BEEF-vdW run on YScIrZn, (110)-cut slab, thickness t ≈ 10 Å finished: density of states within about 0.2 eV of the Fermi energy = 0.813 states/eV per atom
r2SCAN run on Cs2ThI4Br2 in I4/mmm (remark: doubtful: the cell and its end members may not have kept one structure) finished: energy relative to the composition-weighted average of Cs₂ThI₆ and Cs₂ThBr₆ in their Fm3̄m forms = 1.869 meV per atom
rMS-RPBEl run on WMo₃Se₄Te₄, two-dimensional structure (remark: doubtful) finished: electron affinity = 4.01 eV
r2SCAN run on CdZn₄O₅ in I4̄m2, Cd-site Bi, substituted fraction x = 1/5 finished: lattice parameter a = 3.298 Å, unit cell dimension c = 23.45 Å, ⟨d⟩ from the doped site to its 4 NNs = 2.238 Å, relative change in volume per atom = 1.351 %
MACE-MPA-0 (machine-learned potential) run on Li2ZnGeO4 in Pmn21, (110) surface, 8.2 Å film finished: surface formation energy = 0.70 J/m^2
r²SCAN+D3(BJ)-ATM run on Hf5CuSb3 in P63/mcm, neutral Hf vacancy (7-fold site), 36-atom cell finished: density of states within about 0.4 eV of the Fermi energy = 0.537 states/eV per atom
PBEsol run on Mo₃Pd₁₃ in Amm2, neutral Pd antisite on the Mo site (next to 1 Mo and 11 Pd), supercell of 32 atoms, under molybdenum-rich conditions finished: E_f = 0.16 eV
HSE06 run on La₃Cu₄P₄ in Immm, neutral La vacancy defect (14-fold site), supercell of 33 atoms finished: density of states within about 0.4 eV of the Fermi energy = 0.222 states/eV per atom
HSE06 run on Cd₂HgSeTe₂(010) surface in Cm, film thickness 9.0 Å finished: theoretical minimum direct band gap = 1.822 eV
r2SCAN run on Sn₅SiN₈ in Pm finished: energy relative to the composition-weighted average of Si₃N₄ and Sn₃N₄ in their P63/m forms = 79.42 meV per atom
r2SCAN run on HfNbWC₃(112̄0) surface in P3m1, film thickness 9.5 Å finished: work function Φ = 3.68 eV
HSE06 run on YVOSe₂ in C2/m, neutral Y vacancy defect, supercell of 30 atoms finished: density of states within about 0.4 eV of the Fermi energy = 0.129 states/eV per atom, spin polarization near EF = 41.48 %, total magnetic moment per cell = 9.926 μ_B, largest local magnetic moment (spin contribution) = 1.907 μ_B
HSE06 run on SrPtAs in I4₁md, Sr-site Ca, substituted fraction x = 1/10 (remark: doubtful: it includes the strain energy of another functional's geometry) finished: ΔE_sub = 0.06 eV
sX-LDA run on bismuth selenobromide, neutral Br vacancy defect in a sheet, supercell of 36 atoms (remark: doubtful: differences from other cells or methods may come from unequal k-meshes, smearings or other settings) finished: largest local magnetic moment (spin contribution) = 0.079 μ_B
r²SCAN+SOC run on Hf₄SnC₂Bi in P6̄m2 (remark: doubtful) finished: density of states within about 0.4 eV of the Fermi energy = 0.376 states/eV per atom
HSE06 run on VW₅Mo₆ in Immm, Mo-site Re (next to 2 V and 6 W), substituted fraction x = 1/12 finished: density of states within about 0.4 eV of the Fermi energy = 0.352 states/eV per atom
PBEsol run on MnCo₅Ga₄ in P4/mmm finished: transverse acoustic velocity vT in polycrystalline form = 3.059 km s⁻¹, elastic Debye temperature θD = 452.7 K
PET-OMat-S+D3(BJ) (machine-learned potential) run on HfSn₄S₂Se₈ in P3m1 finished: arithmetic mean of the Voigt and Reuss shear moduli = 19.01 GPa, E_VRH = 47.91 GPa, elastic constant C11 = 109.2 GPa, elastic constant C12 = 34.54 GPa, elastic constant C13 = 14.14 GPa, elastic constant C33 = 28.01 GPa
r2SCAN run on Sr₂ScGaO₅ in Cm, Ga-site Pb, substituted fraction x = 1/4 finished: total magnetic moment per cell = 1 μ_B, largest local magnetic moment (spin contribution) = 0.182 μ_B
r2SCAN run on MgHg2STe2 in Cm, Cl substituting for Te (next to 3 Hg and 1 Mg), 1 in 12 finished: lattice parameter a = 14.70 Å, unit-cell parameter b = 4.520 Å, unit cell dimension c = 6.269 Å, ⟨d⟩ from the doped site to its 4 NNs = 3.059 Å, relative change in volume per atom = 0.558 %
HSE06 run on Sc₂IrPd₃Si₄ in P4̄m2, neutral Si vacancy defect (site 2 of 3), supercell of 40 atoms finished: density of states within about 0.4 eV of the Fermi energy = 0.343 states/eV per atom
HSE06 run on Fe8Co2Si in C2/m, (100) surface, 13.7 Å film finished: theoretical energy band gap = 0.00 eV
SCAN0 run on CrAuF₆ in R3̄, neutral interstitial F, supercell of 32 atoms finished: theoretical largest spacing between adjacent energy levels near the Fermi level = 1.610 eV, theoretical energy gap between occupied and unoccupied states = 1.610 eV, total magnetic moment per cell = 7 μ_B, largest local magnetic moment (spin contribution) = 2.799 μ_B
HSEsol+SOC run on MgScNi, (001)-cut slab, about 8 Å thick, orientation given in the ordered crystal's axes, with cadmium in place of the outermost magnesium finished: work function Φ = 3.71 eV